Simulation summary

a collision-limit estimate on r2SCAN-D4//PBE0-D3(BJ) run on gas-phase reaction Sn(tBu)(NMe2)3 → Sn(tBu)(NMe2)2 + NMe2 (remark: not checked against measurements) finished: upper-limit estimate of log10(k_∞ / s⁻¹) at T = 200 °C = -1.2, upper-limit estimate of log10(k_∞ / s⁻¹) at T = 300 °C = 2.6, upper-limit estimate of log10(k_∞ / s⁻¹) at T = 400 °C = 5.3
DD-r2SCAN run on cubic carbon (C) (Fd3̄m), substitutional antimony impurity (Sb_C), ground-state configuration in each charge state finished: relaxation volume ΔV_rel of the 0 charge state = 17.7 Å3, slope of the defect formation energy versus biaxial strain in the (001) plane (tensile positive) for charge state 0 = -923 meV/%, dE_f/dε for uniaxial stress ∥ [110] (ε > 0 in tension, q = 0, min. over orientations) = -520 meV/%, strain derivative of the defect formation energy for uniaxial stress along [110] (tensile strain positive), charge state 0, maximum over defect orientations = -394 meV/%
ωB97M-V/SMD//B3LYP-D4 with no outer waters and a literature proton hydration energy run on the aqueous half-reaction [Ce(OH)(H2O)7]³⁺ + e⁻ ⇌ [Ce(OH)(H2O)7]²⁺ (remark: this method missed its lab check; the method's mean absolute error on like measurements is 0.49 V) finished: standard reduction potential vs. SHE = 1.82 V
optB88-vdW//r2SCAN+rVV10 run on OH-terminated amorphous Ta₂O₅ (4.7 OH nm⁻²), reaction O-H* + Ru(acac)2(CO)2 → O-Ru(acac)(CO)2* + Hacac (Ru(acac)2(CO)2 = bis(acetylacetonato)dicarbonylruthenium), A = 1.27 nm² per cell (remark: not checked against measurements; one patch of a glass that a learned potential made; the slab has a lower form) finished: final-state energy with products adsorbed, relative to reactants at infinite separation = -0.77 eV, ΔE, separated reactants → separated products = -0.52 eV, product desorption energy = 0.25 eV
r2SCAN on r2SCAN+rVV10 geometries run on Ir(111) surface with a 1/4 ML (2×2) oxygen overlayer in fcc hollow sites, surface Ir atom (bonded to 9 Ir, and to N of the adsorbate; 1.1 Å below the adsorbate-free surface's top heavy atom) beside intact adsorbed NMe3, at a coverage of 0.98/nm² finished: net Bader charge of the iridium atom in the ground state = 0.11 e, Bader charge on Ir in the core-hole state, including the charge of the hole = -0.06 e
transition-state theory on r2SCAN+rVV10 with PBEsol's prefactor run on single Ta adatom at an A step (with a square microfacet) of Ru(0001) (remark: this method missed its lab check on barriers; the slab's magnetism may be an artefact) finished: Γ_hop per path on the terrace at 25 °C = 6800 s⁻¹, Γ_hop per path on the terrace at 100 °C = 350000 s⁻¹, Γ_hop per path on the terrace at 250 °C = 3e+07 s⁻¹, Γ_hop per path on the terrace at 400 °C = 3.6e+08 s⁻¹
r2SCAN ΔSCF run on germanium-I, oxygen-aluminum pair (Oᵢ–Al_Ge), at the measured lattice, charge -1, atom: Ge with 1 O at 1.76 Å and 3 Ge at 2.42 to 2.43 Å, 1.8 Å from the defect (remark: such values missed their lab check; one k-point can split like atoms by about 0.3 eV; it made Ge-O's shifts about four times too small) finished: ΔE_B(Ge 2p) relative to the perfect crystal = -0.09 eV
r2SCAN on r2SCAN+rVV10 geometries run on bare (110) surface of rutile SnO₂, adsorbed product of the step MoO2Cl2 → MoO2Cl* + Cl*, at a coverage of 0.78/nm² (remark: the product may have lower forms) finished: adsorbate-induced vacuum level shift relative to the adsorbate-free surface = 0.22 eV
optB88-vdW//rev-vdW-DF2 run on surface reaction CH₃CH₂I_ads → CH₂CH₂I_ads + H_ads on single-crystal Mo(110) (remark: not checked against measurements) finished: energy change of the surface reaction, each species adsorbed on its own = 0.39 eV
DD-r2SCAN run on anatase titania (I4₁/amd), substitutional vanadium impurity at the titanium site, ground-state configuration in each charge state (remark: the supercell may bias an open shell's anisotropy; not checked against measurements) finished: algebraically smallest eigenvalue of P_ij, the elastic dipole tensor, in the -1 charge state with E_F at the valence-band edge (positive if the crystal expands) = -0.2 eV, middle of the three eigenvalues of the elastic dipole P, charge state q = -1, Fermi level pinned at the VBM, P > 0 for expansion = 3.0 eV, maximum eigenvalue of the elastic dipole tensor P_ij for q = -1 and E_F = E_VBM (positive = expansive) = 6.4 eV
GGA-PBEsol run on Ga-substituted rutile TiO₂ (24-f.u. supercell, 2 Ga_Ti, 1 oxygen vacancy), lowest arrangement found, stress-free, space group Amm2 (remark: not checked against measurements; its symmetry isn't settled) finished: lowest zone-centre optical mode frequency (71-atom cell, LO–TO splitting neglected) = 7 cm^-1, frequency of the highest zone-center optical mode (71 atoms per cell, no LO/TO splitting) = 862 cm^-1
r2SCAN+rVV10 run on amorphous SiO₂ surface with 4.1 OH groups per nm², band of the O-H stretch of weakly hydrogen-bonded OH bonded to Si (one mode per cell) at the reacting site after the step O-H* + Si2Cl6 → O-Si(SiCl3)Cl2* + HCl (SiCl3 = trichlorosilyl), in-plane cell area of 1.5 nm² (remark: such values missed their lab check in r2SCAN+rVV10; one small patch, and a learned potential made the glass; the product may have lower forms; rough for a hydrogen-bonded group) finished: anharmonic wavenumber estimated from a Morse potential = 3507 cm^-1
GGA-PBEsol run on cubic intermetallic Mo₃Al (Pm3̄n), interstitial hydrogen atom (Hᵢ) (remark: not checked against measurements) finished: formation energy relative to the most stable H site in the extreme Mo-rich limit, where a native defect has zero formation energy = 0.00 eV, formation energy relative to the most stable H site in the extreme Al-rich limit, where a native defect has zero formation energy = 0.00 eV, E_f − E_f,min for H sites at mid-range chemical potentials = 0.00 eV
r2SCAN+rVV10 with HSE06 band edges run on alpha-germanium monotelluride (R3m), substitutional manganese impurity at the germanium site (Mn_Ge), growth conditions chosen to minimise the dopant's formation energy, chemical potentials of -1.23 eV (Mn) and 0 eV (Ge) referenced to the elements (remark: not checked against measurements) finished: defect formation energy ΔH_D,q (q = 0, E_F = E_V) = 0.38 eV, defect formation energy E^f for a mid-gap Fermi level = 0.38 eV
r2SCAN+rVV10 run on low-k organosilicate glass (SiCOH) with a 2:3 CH3:Si ratio (Si₂₇C₁₈O₄₅H₅₄ supercell), reaction Si-CH3 + HBr → Si-Br + CH4 of one molecule with one Si-CH3 bond, scissile bond of 1.83 Å chosen to give a low-energy transition structure, attacked Si center bearing 3 O and 1 C, departing C bearing 3 H and 1 Si, angled 110°, 110° and 113° from that bond (remark: this method missed its lab check on reaction energies; the glass is a bond-switching model) finished: final-state energy relative to the free reactant molecule and pristine glass (by-product in the gas phase, negative if exoergic) = -0.97 eV
ωB97M-V/SMD//B3LYP-D4 run on third intermediate in the aqueous cleavage of the Si-N bond of Si(NHSiH3)2(NH2)-NH2 (a cluster model of silicon nitride) by water (helped by H2PO4⁻), 3 further explicit waters, etchant at 1 mol/L, associative path; at this point: adduct finished: Wiberg bond order (WBO) of the silicon–nitrogen bond to the leaving group = 0.45, net atomic charge of the silicon centre from intrinsic atomic orbitals = 1.70 e, partial charge on the leaving nitrogen from intrinsic atomic orbital analysis = -0.75 e